DFT results

## dangling bond on an As atom back-bonded to two Ga atoms close to the As-terminated GaAs(001)/Al₂O₃ interface, 0.7 Å into the GaAs from interface 1, the upper As-terminated (001) face of GaAs against Al2O3, total charge +1, reaction: As-H → bare As + H in a nearby bond
r2SCAN results
remark: one path at one site in one model; a route with other bond changes is lower; the bonds that change differ from those named; not checked against measurements
energy of the transition state relative to the neutral passivated site alone and a hole at the valence edge of GaAs: 1.8 eV